Calculated properties

* Mn6CrGe6 [P6/mmm]: r²SCAN ρλ along the worst axis 26.4 ×10⁻¹⁶ Ω m², spin polarization of the current 21 %
* Ga3CuMg3 [C2/m]: r²SCAN ρλ along the worst axis 18.0 ×10⁻¹⁶ Ω m²
* Ti5SbP2 [I4/mcm]: r²SCAN ρλ along the worst axis 38.2 ×10⁻¹⁶ Ω m²
* GaTi3C [Cmmm]: r²SCAN ρλ along the worst axis 29.2 ×10⁻¹⁶ Ω m²
* AuPdSr4 [C2/c]: r2SCAN+rVV10 ρλ along the worst axis 39.6 ×10⁻¹⁶ Ω m²
* Mo2Ru5AlB2 [P4/mbm]: r²SCAN ρλ along the worst axis 90.2 ×10⁻¹⁶ Ω m²
* PtPd2CdO6 [Cmmm]: r²SCAN ρλ along the worst axis 952 ×10⁻¹⁶ Ω m²
* PtNiCoTi [Pmmm]: r²SCAN ρλ along the worst axis 30.0 ×10⁻¹⁶ Ω m², spin polarization of the current -30 %
* ZnGa4Bi [C2/m]: r²SCAN ρλ along the worst axis 54.5 ×10⁻¹⁶ Ω m²
* Sr2RhIrGe2 [Ibam]: r2SCAN+rVV10 ρλ along the worst axis 28.6 ×10⁻¹⁶ Ω m²
* AgCoLa4 [C2/c]: r²SCAN ρλ along the worst axis 35.7 ×10⁻¹⁶ Ω m², spin polarization of the current 13 %
* YRh3Ge2 [P6/mmm]: r²SCAN ρλ along the worst axis 45.5 ×10⁻¹⁶ Ω m²